interstitial F at the coincidence interface of Si-terminated CoSi2(111) with N-terminated wurtzite AlN(000-1), one solute per 1.10 nm² of interface, lattice-matched at 9:13 surface cells with a 13.9° twist, mismatch strain of 0.7% and 0.7% taken up by AlN by PBEsol (remark: not checked against measurements; an idealized interface, with no sites tried inside the AlN) → segregation energy from its most stable form, which pushes one Co off its site into an interstice, in bulk CoSi2 (negative if bound) (most stable site) -1.54 eV
interstitial N at the Si-terminated CoSi2(111)/Ti(0001) coincidence interface, Γ = 1/0.86 atoms/nm², 7:12 interface supercell, twisted by 10.9°, Ti lattice strained -2.2% and -2.2% by RPBE (remark: not checked against measurements; an idealized interface, with no sites tried inside the Ti; the partner has distorted; it has slipped into the other material's first layer; the interface was relaxed in a higher electronic state) → segregation energy from its most stable form, which pushes one Co off its site into an interstice, in bulk CoSi2 (negative if bound) (most stable site) -5.00 eV